Simulation summary

Task: estimate the PBEsol ΔSCF on r²SCAN+rVV10 geometries result for a surface Ru atom (bonded to 9 Ru, and to Pt of the adsorbate; level with the adsorbate-free surface's top heavy atom; one of 3 alike) beside intact adsorbed Pt(MeCp)Me3 on clean Ru(0001) (areal coverage of 0.99 per square nanometer) (remark: its lab check passed, but had no case like this; partly dissociated, with a bond stretched by over 18%; at best metastable, as a reacted form is lower).
Answer: Ru 3d5/2 core-level binding energy (CLBE, Fermi-level reference, aligned to one measured peak) 279.74 eV and Ru 3d5/2 binding energy shift relative to the substrate peak -0.25 eV